r2SCAN+rVV10 run on Rb2MnCl4 (rubidium tetrachloromanganate(II)) (I4/mmm) (remark: or more) finished: electron mass in the heaviest direction = 50 mₑ
r2SCAN+rVV10 run on RbAuBr3 (C2/m) (remark: or more) finished: electron mass in the heaviest direction = 50 mₑ